DFT results

At the HSE06 level, YScPdCu (No. 216) shows a formation energy of -0.6 eV per atom.
At the PBEsol level, Ti₅Ge (No. 65) shows a formation energy of -0.3 eV per atom.
According to GAM, In₃GaP₃As (No. 38) has a formation energy of -0.1 eV per atom.
At the TPSS level, InGaAl₄N₃P₃ (No. 8) (remark: doubtful: it includes the strain energy of another functional's geometry) shows a formation energy of -0.6 eV per atom.
According to vdW-DF-cx, Nb2TiSnS8 (P-1) (remark: doubtful: it includes the strain energy of another functional's geometry) has a formation energy of -1.0 eV per atom.
At the r2SCAN+D3(BJ) level, Pd4AuGaP (P4/mmm) shows a formation energy of -0.5 eV per atom.
According to HSE06, Cr4Zn (I4/m) has a formation energy of 1.0 eV per atom.
According to r2SCAN+D3(BJ)-ATM, Y₅Ta₂O₁₂ (No. 12) has a formation energy of -3.7 eV per atom.
According to r2SCAN+rVV10, Ag2In4Ni2BiSb3 (C2) has a formation energy of 0.1 eV per atom.
At the PBEsol level, Ir₄GeSi (No. 123) shows a formation energy of -0.2 eV per atom.
According to HSE06, FrAlO2 (Fd-3m) has a formation energy of -2.5 eV per atom.
According to r2SCAN+SOC, V₃TiC₂Ge₂ (No. 156) has a formation energy of -0.7 eV per atom.
According to SevenNet-l3i5 (machine-learned potential), AlInPSb (Cm) has a formation energy of -0.3 eV per atom.
According to RPA@r2SCAN, CaPtH₄ (No. 71) has a formation energy of -0.5 eV per atom.
At the r2SCAN level, Li₃Zn (No. 187) shows a formation energy of 0.0 eV per atom.
According to r2SCAN+rVV10, NbMnTe₄ (No. 10) has a formation energy of -0.4 eV per atom.